DFT results

Calculations on a neutral Ga-on-In antisite (site 1 of 2) in In2Ga3Al3P8 (Pm) (32-atom cell) with DFT (r2SCAN) yield a mean outward shift of the defect site's first shell of neighbours of -0.123 Å and a largest shift of a host atom of 0.157 Å.
With DFT (r2SCAN), we obtain for a neutral As monovacancy in Al5PAsSb3 (R3m) (40-atom supercell) a mean outward shift of the defect site's first shell of neighbours of -0.347 Å and a largest shift of a host atom of 1.007 Å.
Calculations on neutral Cd on the Mg site in ordered Mg0.5Cd0.5S (Pmc21) (32-atom supercell) with hybrid DFT (HSE06) yield a mean outward shift of the defect site's first shell of neighbours of 0.081 Å and a largest shift of a host atom of 0.086 Å.
Calculations on a neutral W monovacancy (site 2 of 2) in Ti2WSiC4 (Pm) (32-atom supercell) with DFT (r2SCAN) yield a mean outward shift of the defect site's first shell of neighbours of 0.100 Å and a largest shift of a host atom of 0.255 Å.